DFT results

Calculations on neutral v_Ga (next to 8 Ga, 1 Nb and 3 Ta) in TaNbGa6 in No. 12 (supercell size: 24 atoms, reference: pure elements) with DFT (PBE) yield a defect formation energy of 1.11 eV.